DFT results

MoReS3Se in P3m1, trigonal, -0.5% biaxial strain in the (0001) plane
functional: PBE+D3(BJ)
perpendicular strain ε⊥ along the (0001) normal: 0.428 %

RhCo in P3m1, trigonal, -1.2% biaxial strain in the (0001) plane
functional: DFT (PBEsol)
perpendicular strain ε⊥ along the (0001) normal: 0.768 %

InGaSe2 in P3m1, trigonal, +0.75% biaxial strain in the (0001) plane
functional: r2SCAN+D3(BJ)
perpendicular strain ε⊥ along the (0001) normal: -0.426 %

Ag2InSn in P3m1, -0.8% biaxial strain in the (0001) plane
functional: DFT (PBEsol)
perpendicular strain ε⊥ along the (0001) normal: 0.605 %

ScAl3C3 in P63/mmc, hexagonal, +2.25% biaxial strain in the (0001) plane
functional: DFT (r2SCAN)
perpendicular strain ε⊥ along the (0001) normal: -0.914 %

InGa3O6 in R3, rhombohedral, +1.5% biaxial strain in the (0001) plane
functional: DFT-LDA
perpendicular strain ε⊥ along the (0001) normal: -1.263 %

wurtzite CdS in P63mc, +2.4% biaxial strain in the (0001) plane
functional: DFT (PBEsol)
perpendicular strain ε⊥ along the (0001) normal: -2.332 %

In2PI in P3m1, trigonal, +0.8% biaxial strain in the (0001) plane
functional: PBE+D3(BJ)
perpendicular strain ε⊥ along the (0001) normal: -0.546 %

Ge3Si3N8 in P-6, +1.2% biaxial strain in the (0001) plane
functional: DFT (PBE)
perpendicular strain ε⊥ along the (0001) normal: -0.454 %

ScCu2InO4 in P-3m1, trigonal, +1.5% biaxial strain in the (0001) plane
functional: DFT (r2SCAN)
perpendicular strain ε⊥ along the (0001) normal: -0.863 %

hexagonal LaBr3 in P63/m, +1.2% biaxial strain in the (0001) plane
functional: DFT (PBEsol)
perpendicular strain ε⊥ along the (0001) normal: -1.146 %

La2ScAlO6 in R-3, rhombohedral, +1.6% biaxial strain in the (0001) plane
functional: DFT (PBE)
perpendicular strain ε⊥ along the (0001) normal: -0.971 %

Mo2Ru2CP3 in P3m1, trigonal, +2.25% biaxial strain in the (0001) plane
functional: DFT (r2SCAN)
perpendicular strain ε⊥ along the (0001) normal: -1.518 %

Sn2SSe3 in P-3m1, trigonal, -1% biaxial strain in the (0001) plane
functional: r2SCAN+D3(BJ)
perpendicular strain ε⊥ along the (0001) normal: 0.823 %

Ga4SeS3 in P3m1, trigonal, +1% biaxial strain in the (0001) plane
functional: PBE+D3(BJ)
perpendicular strain ε⊥ along the (0001) normal: -0.487 %

4H-carborundum, +3% biaxial strain in the (0001) plane
functional: DFT (PBEsol)
perpendicular strain ε⊥ along the (0001) normal: -0.587 %